Calculated properties

Sc₂In₃GaN₆ in No. 12, (100) face, film 9.6 angstroms in thickness by WC (remark: doubtful: it includes the strain energy of another functional's geometry) => γ_surf 1.9 J/m^2
RbCuO₂ in No. 63, (100) face, film 9.7 angstroms in thickness by DFT-LDA (remark: doubtful: it includes the strain energy of another functional's geometry) => γ_surf 0.3 J/m^2
Sn₄SbP₂ in No. 166, (10-11) face, film 7.0 angstroms in thickness by optB88-vdW (remark: doubtful: it includes the strain energy of another functional's geometry) => γ_surf 0.6 J/m^2
CaLaSi₂ in No. 63, (001) face, film 16.4 angstroms in thickness by BLYP (remark: doubtful: it includes the strain energy of another functional's geometry) => γ_surf 0.7 J/m^2
AuAg₃ in No. 12, (010) face, film 4.3 angstroms in thickness by EAM (force field) => γ_surf 1.1 J/m^2
Cu₂GaAsSe₄ in No. 121, (100) face, film 8.5 angstroms in thickness by BEEF-vdW (remark: doubtful: it includes the strain energy of another functional's geometry) => γ_surf 0.5 J/m^2
Zr₂TiO₆ in No. 136, (100) face, film 4.8 angstroms in thickness by DFT-LDA (remark: doubtful: it includes the strain energy of another functional's geometry) => γ_surf 1.2 J/m^2
CaIn₂SnBi₂ in No. 26, (110) face, film 8.6 angstroms in thickness by N12 (remark: doubtful: it includes the strain energy of another functional's geometry) => γ_surf 0.4 J/m^2
Sc₄AgCu₂Ga in No. 166, (10-10) face, film 5.4 angstroms in thickness by HSE06 hybrid DFT (remark: doubtful: it includes the strain energy of another functional's geometry) => γ_surf 1.5 J/m^2
Cs₂PoI₆ in No. 225, (111) face, film 20.3 angstroms in thickness by DFT (PBEsol) => γ_surf 0.1 J/m^2
ZrV4Ru5 in P4/mmm, (110) surface, 6.3 Å film by GAM (remark: doubtful: it includes the strain energy of another functional's geometry) => γ_surf 2.7 J/m^2
SbP₅ in No. 11, (001) face, film 5.4 angstroms in thickness by r²SCAN+SOC (remark: doubtful: it includes the strain energy of another functional's geometry) => γ_surf 0.3 J/m^2
Mg2RuIn in P63/mmc, (0001) surface, 16.7 Å film by rev-vdW-DF2 (remark: doubtful: it includes the strain energy of another functional's geometry) => γ_surf 1.1 J/m^2
Ni3AgSn2Sb in Cm, (010) surface, 8.2 Å film by HSE06 hybrid DFT (remark: doubtful: it includes the strain energy of another functional's geometry) => γ_surf 1.0 J/m^2
Bi2Se3 in P21/m, (100) surface, 21.7 Å film by optB86b-vdW (remark: doubtful: it includes the strain energy of another functional's geometry) => γ_surf 0.2 J/m^2
AgCu₃ in No. 123, (110) face, film 9.5 angstroms in thickness by DFT (PBEsol) => γ_surf 1.5 J/m^2